Computed values

Task: estimate the transition-state theory on r2SCAN on r2SCAN+rVV10 geometries result for one HCl molecule in porous OSG low-k dielectric (SiCOH) with Si:CH3 = 3:2 (represented by Si27C18O45H54) (remark: not checked against measurements; the glass is a bond-switching model; uncertain by an order of magnitude or more; a real film may be far more permeable; in some cells a lower path may be missing, or the top is approximate, as no saddle converged, or the gas only turns or shifts at the saddle).
Answer: log10 P (P in mol m⁻¹ s⁻¹ Pa⁻¹, dilute gas, 200 °C, median of 5 cells) -13.0 and log10 P (P in mol m⁻¹ s⁻¹ Pa⁻¹, dilute gas, 400 °C, median of 5 cells) -13.0